Within CHGNet 0.3.0 (machine-learned potential), NiYB$_{2}$ (Amm2, No. 38) (+2.25% [100] uniaxial strain, lateral dimensions fixed) is found to have an energy relative to the unstrained structure of 3.604 meV per atom and a uniaxial normal stress (compression negative) of 3.676 GPa.